DFT results

Crystal; Space group; System; Functional; Remark; Result
oxidative addition of PH3 to Ir(acac)(CO)2 to form IrH(acac)(PH2)(CO)2 in the gas phase; -; acac: acetylacetonate; ωB97X-D3(BJ); -; charge on the iridium centre in the product by Hirshfeld partitioning 0.17 e
MoO2(acac)2 adsorbed on Mo(110) precovered with 1.7 acac per nm²; -; 1.75 nm² cell, acac: acetylacetonate; optB88-vdW//rev-vdW-DF2; "the same calculation in rev-vdW-DF2 missed its lab check on clean surfaces; an adsorbed state may be short-lived; the search may have missed a lower arrangement of the layer"; adsorption energy difference from the bare surface (positive if weaker) 0.39 eV
one H sitting in an O vacancy of amorphous Sn-Zn oxide having Sn:Zn = 1:1; -; site-averaged value; DFT-HSE06; "a learned potential made the glass; not checked against measurements; leaves out levels buried in the valence band, so may be too shallow; some of its traps are shallow in r2SCAN, and may ionise in a larger cell"; occupied KS defect level relative to the CBM, charge state -1 -0.93 eV
clean RuO2(110) slab; -; etch step CH3Cl(g) → CH3 (on 1 Ru) + Cl (on 1 Ru) (CH3Cl breaking its C-Cl bond), surface unit cell of 1.18 nm²; r2SCAN+rVV10; r2SCAN+rVV10's magnetism here may be an artefact; "interatomic Cl-C distance in the activated complex (bond cleaved by the reaction) 2.29 Å; lower limit of the imaginary vibrational frequency at the transition state 230 cm-1"
Be:ZrO2 in the antipolar Pbca phase, 3.12 cation% Be, with compensating V_O on 1.56% of O sites; -; in-plane lattice fixed to the polar phase's (001) plane at 0% biaxial strain, most stable orientation of this phase, one Zr31BeO63 special quasirandom structure; r2SCAN+rVV10; -; "average AIM (Bader) charge of Be 1.76 e; average AIM (Bader) charge of Zr 2.69 e; average AIM (Bader) charge of O -1.35 e"
lone zirconium atom on a free-standing one-layer 1H-MoSe2 membrane with one missing Se atom in the top face; -; -; r2SCAN+rVV10; "this method missed its lab check; the highest hop lies on one face, not in the crossing"; "energy at the top of the pass-through barrier, relative to the atom far from the sheet -2.38 eV; energy relative to bulk Zr at the transition state for passing through 3.57 eV; ΔE_TS for passing through the sheet (ref. adatom on pristine sheet) -0.01 eV"
cubic Y2O3; Ia-3; N on O's site next to N on O's site, charge +3, C1 symmetry, local vibrational mode: the only one, mainly a stretch of N-N; PBEsol at r2SCAN's lattice; its lab check passed, but had no case like this; wave number within the harmonic approximation 1833 cm-1
Si(100)-2×1 with both atoms of every dimer capped by a single H; -; reaction Si-H* + VO(OiPr)3 → Si-VO(OiPr)2* + iPrOH (ligand exchange on a hydrogen-ended surface), surface cell area 1.18 nm²; transition-state theory on r2SCAN+rVV10; "not checked against measurements; crowded by its periodic images"; "log10 of the rate coefficient in s⁻¹ for crossing the barrier out of the adsorbed state at 100 °C -7.6; log10 of the rate coefficient in s⁻¹ for crossing the barrier out of the adsorbed state at 200 °C -3.3; log10 of the rate coefficient in s⁻¹ for crossing the barrier out of the adsorbed state at 300 °C -0.5; log10 of the rate coefficient in s⁻¹ for crossing the barrier out of the adsorbed state at 400 °C 1.5"
zinc-blende-type ZnO alloyed with Li and Al at cation fractions of 4.17% and 4.17%, respectively; -; cell and ions relaxed to zero stress, single Zn44Li2Al2O48 SQS cell; HSE06 on r2SCAN+rVV10 geometries; this method missed its lab check; calculated bandgap (counting any defect levels) 2.39 eV
an O vacancy near the interface of orthorhombic Hf0.5Zr0.5O2(100) on amorphous Al2O3; -; 0.1 Å into the amorphous Al2O3 from interface 2, at a site bonded to 2 Al + 1 Hf + 1 Zr; DFT-HSE06; "one site in one model; the glass itself may hold the carrier; a broken-symmetry spin state; this method missed its lab check"; "vertical transition level ε_v(-2 → -1) above the orthorhombic Hf0.5Zr0.5O2 valence band maximum 4.42 eV; E_relax after vertical transition (-2 → -1) 0.90 eV; total mass-weighted displacement, -1/-2 3.6 amu^½ Å"
amorphous oxide with a metal composition of In:Ga:Zn = 2:3:1; -; O atom (bonded to 1 In and 2 Ga at 1.82 to 2.11 Å), defect-free, melt-quenched sample 4; HSE06 on r2SCAN geometries; "such values missed their lab check; a learned potential made the glass"; ¹⁷O C_Q 4.72 MHz
Co(0001), with a full layer of H in fcc hollows; -; "band of the in-plane vibration of H bonded to three Co (the 2nd highest in wavenumber of 4 such; 19 modes per cell), 0.8 nm² supercell"; r2SCAN+rVV10; not checked against measurements; out-of-plane IR intensity per cell 0.1 km/mol
tantalum(IV) carbide; No. 225; In impurity, Δμ_i ≤ 0 and vacancy E_f ≥ 0 as the only bounds on the rich limits, no limits from other compounds; RPBE on r2SCAN geometries; not checked against measurements; "equilibrium activation energy for diffusion by the interstitial mechanism, relative to its most stable site (Ta-rich limit) 11.65 eV; equilibrium activation energy for diffusion by the interstitial mechanism, relative to its most stable site (C-rich limit) 12.06 eV"
hexafluorobutadiene adsorbed on a free monolayer of WS2; -; molecularly adsorbed at 0.72 per nm²; r2SCAN+rVV10; -; "Q_Bader(adsorbate), net -0.03 e; vacuum level shift upon adsorption -0.06 eV"
Si-on-Hf substitutional defect near the amorphous HfO2/amorphous In3GaZn2O8 heterointerface; -; at a depth of 2.5 Å in amorphous HfO2 from interface 1, 8-fold coordinated by O; DFT-HSE06; "one site in one model; the glass itself may hold the carrier; involves a charge at which the stack's own anions bond to each other; not converged with the cell's size; this method missed its lab check"; "(+4/+2) charge transition level above the VBM of amorphous In3GaZn2O8 0.27 eV; trap level (+4/+2) below E_C of a-In3GaZn2O8 1.99 eV; (+4/+2) charge transition level above the VBM of amorphous HfO2 0.71 eV; trap level (+4/+2) below E_C of a-HfO2 4.84 eV"
amorphous In-Ga-Zn oxide (In:Ga:Zn = 1:1:2); -; O atom (bonded to 2 In and 1 Zn at 1.91 to 2.05 Å), defect-free, quenched sample 8; HSE06 on r2SCAN geometries; "such values missed their lab check; a learned potential made the glass"; ¹⁷O C_Q 5.84 MHz
rhombohedral lanthanum aluminium oxide; No. 167; iron atom occupying an aluminum lattice site (FeAl), chemical potentials referenced to the elemental phases; rev-vdW-DF2 with HSE06 band edges; not checked against measurements; "formation energy ΔE_f with the Fermi level at the center of the bandgap 5.13 eV; most stable charge state with the Fermi level at midgap 0.00 e"
amorphous oxide with a metal composition of In:Ga:Zn = 2:1:2; -; O atom (bonded to 1 In, 1 Ga and 2 Zn at 1.86 to 2.25 Å), defect-free, melt-quenched sample 7; DFT-r2SCAN; "such values missed their lab check; a learned potential made the glass"; "¹⁷O C_Q 1.65 MHz; quadrupolar asymmetry 0.51"
amorphous InGaZnO4 of low density (4.75 g/cm³); -; O atom (of those within 4 Å) whose 1s level changes most at an O vacancy (charge +2); LAK ΔSCF on r2SCAN geometries; "not checked against measurements; a learned potential made the glass; without the cell's charged background, about 0.2 eV higher per unit of positive charge; some sites aren't minima in HSE06; some sites include a lasting rearrangement of the glass"; site-averaged oxygen 1s core-electron binding energy shift (ΔCEBE) for the 6 sites bonded to 1 indium and 2 gallium atoms, relative to the oxygen mean in the defect-free film 0.74 eV
amorphous SiO2 surface with F at an areal density of 4.1 atoms/nm²; -; "C atom (bonded to H and 2 N; C-N 1.31 to 1.36 Å) of intact adsorbed 1,2,4-triazole, adsorbed at a surface density of 0.69 × 10¹⁴ per cm²"; r2SCAN ΔSCF on r2SCAN+rVV10 geometries; "not checked against measurements; one small patch, and a learned potential made the glass; the surface is metastable, as it has a lower form"; "core-level C 1s binding-energy shift (relative to C bonded to H and 2 N in gaseous triazole, 1.32 and 1.36 Å from its heavy neighbours) 1.05 eV; initial-state part of the C 1s shift (relative to C bonded to H and 2 N in gaseous triazole, 1.32 and 1.36 Å from its heavy neighbours) 1.84 eV; final-state (screening) part of the C 1s shift (relative to C bonded to H and 2 N in gaseous triazole, 1.32 and 1.36 Å from its heavy neighbours) -0.79 eV"
nickel disilicide; No. 225; random distribution of Cu on the Si sublattice, mean over directions with stationary atoms, defect-to-lattice-site ratio 2.9:100, or 4% of the silicon positions; r2SCAN + Kubo-Greenwood on PBEsol geometries; -; "residual (zero-temperature) resistivity 16.1 μΩ·cm; concentration-normalised residual resistivity of the defects 5.6 μΩ cm per % of sites"
hydrogen-occupied oxygen vacancy (one H) in amorphous In2O3; -; site-averaged value; HSE06 + transition-state theory with r2SCAN prefactors; "a learned potential made the glass; not checked against measurements; in r2SCAN it would probably ionise first at some sites"; log10 rate constant (s⁻¹) at 400 °C for M–H → M′–H transfer over the lowest barrier, q = +1 0.2
Sn-substituted perovskite BaZrO3 (4 Sn on Zr sites per 8 formula units); -; single SQS, zero stress, space group P2/m, pseudocubic axes a ≤ b ≤ c; DFT-PBEsol; "the same calculation in r2SCAN+rVV10 missed its lab check; its symmetry isn't settled"; "a-axis soft-mode frequency 112 cm-1; soft-mode wavenumber along b 112 cm-1; frequency of the c-polarised soft phonon 113 cm-1; proportion of the ionic dielectric response along a arising from the soft phonon 0.46; relative weight of the soft mode in the phonon part of the permittivity (E ∥ b) 0.44; soft-mode fraction of the ionic dielectric tensor component ε_ion,cc 0.46"
gas-phase abstraction TiCpCl3 + GeH3 → TiCpCl2 + GeH3Cl; -; -; ωB97M-V//ωB97X-D3(BJ); this method missed its lab check on transition metals' reaction enthalpies; "ΔH of reaction at 298 K -82.6 kJ mol⁻¹; reaction free energy ΔG at 100 °C and 1 bar -84.2 kJ mol⁻¹; reaction free energy ΔG at 200 °C and 1 bar -84.3 kJ mol⁻¹; reaction free energy ΔG at 300 °C and 1 bar -84.3 kJ mol⁻¹; reaction free energy ΔG at 400 °C and 1 bar -84.3 kJ mol⁻¹"
hafnium zirconate; No. 7; yttrium–gallium defect pair (YZr–GaHf), polar orthorhombic phase, Hf and Zr in alternate (001) planes, charge -1, spin 1/2, about C1 symmetry, nucleus: Hf with 7 O at 2.03 to 2.29 Å, 2.29 Å from the atom with the most spin; DD-PBE0 on HSE06 geometries; "this charge is never the stable one; the isotropic part lacks core polarization"; "¹⁷⁷Hf Fermi contact hyperfine interaction -14.8 MHz; ¹⁷⁷Hf anisotropic hyperfine parameter b (A∥ = a + 2b) -0.51 MHz"
the reaction Mo(NH3)(PF3)4* → Mo(PF3)4* + NH3* on Mo/N-terminated β-Mo2N(001); -; -; RPBE//rev-vdW-DF2; further bonds break past the saddle; activation energy (E_a) relative to the adsorbed reactant state 0.65 eV
addition channel of the gas-phase CrO2Cl2 + BCl3 reaction leading to CrO(BCl2O)Cl3; -; -; ωB97X-D3(BJ); -; "entropy of reaction at 298 K and 1 bar -156.2 J/(mol K); ΔZPE_rxn 2.6 kJ mol⁻¹"
CNH2(ads) → CNH(ads) + H(ads) on Ti5Si3(0001) with mixed Si/Ti termination; -; -; RPBE//rev-vdW-DF2; "not checked against measurements; the program warned about an electronic state; an adsorbed atom has sunk below the surface"; reaction energy E_rxn, non-interacting separate adsorbates -1.08 eV
the reaction Si2Cl6* → 2 SiCl3* on Ni/Si-terminated NiSi(111) precovered with 6.9 CO per nm²; -; 1.16 nm² cell; harmonic transition-state theory on optB88-vdW//rev-vdW-DF2; "the same calculation in rev-vdW-DF2 missed its lab check on clean surfaces' barriers; the surface itself rearranges; only an estimate, as no saddle converged; may be too fast, as any rise to the separated fragments isn't counted"; "log₁₀ of the forward rate constant k_f (s⁻¹) at 200 °C -14.6; log₁₀ of the forward rate constant k_f (s⁻¹) at 300 °C -9.9; log₁₀ of the forward rate constant k_f (s⁻¹) at 400 °C -6.6; decadic logarithm of the reactive sticking coefficient at 300 °C in the absence of blocking by the layer -20.3"
A-lanthanum sesquioxide; -; vacancy–hafnium defect pair (VO–HfLa), charge -3, spin 1, on the O site with 4 La at a mean 2.39 Å, about Cs symmetry, nucleus: La with 7 O at 2.39 to 2.82 Å, 6.58 Å from the atom with the most spin; DFT-HSE06; "hardly checked against measurements for such a metal; the ground state is unsure; the orbital term is left out, and may be large; the isotropic part lacks core polarization"; "isotropic HFCC for lanthanum-139 6.59 MHz; axial component T of the ¹³⁹La A-tensor (A∥ = a_iso + 2T) -0.27 MHz"
vacancy-compensated Mg-doped Pca2₁ Hf0.25Zr0.75O2, Mg on 6.25% of cation sites and vacancies on 3.12% of O sites; -; mechanically free, single Zr23Hf7Mg2O62 SQS, monodomain, long axis as 1, polarization as 3, sign of P taken from the fluorite reference; DFT-HSE06; not checked against measurements; "elastic constant C44 76 GPa; elastic constant C55 71 GPa; elastic constant C66 99 GPa"
the reaction Ru(CO)5* → Ru(CO)4* + CO* on Al-terminated RuAl(100) precovered with 6.2 CO per nm²; -; 1.61 nm² cell; rev-vdW-DF2; -; "r(Ru···C) of the scissile bond in the transition structure 2.46 Å; abs(ν_imag) at the TS, rigid slab 95 cm-1; net charge on the adsorbate at the saddle point (Bader partitioning) -2.08 e; zero-point energy contribution to the forward activation barrier -0.03 eV"